PtGeIrAsS2 (Pc, monoclinic) was studied in r²SCAN+rVV10, where its bulk modulus equals 170 GPa.
The (10-1) surface of Sr2Bi2ZnTi3O12 (C2) was studied in r2SCAN, where its surface energy equals 1.07 J/m2.
Within r2SCAN, Sc3HfIr8Al4 (Pm-3m, cubic) is found to have a shear modulus of 49 GPa and a Young's modulus of 136 GPa.
Th3P4-type Th3As4 was studied in r2SCAN, where its volume equals 25.2 Å³/atom.